HSE06 + SOC gives mobile electrons in potassium aluminum tetrafluoride (KAlF$_4$) (space group P2$_1$/m) a highest power factor over relaxation time (300 K) of 3.1 ×10¹⁰ W/(m K² s), a highest power factor over relaxation time (600 K) of 8.8 ×10¹⁰ W/(m K² s) and a highest power factor over relaxation time (900 K) of 16 ×10¹⁰ W/(m K² s). r²SCAN predicts that ZnGa2Se4 (space group P-42m) has an isochoric specific heat at 298 K of 0.317 J/(g K).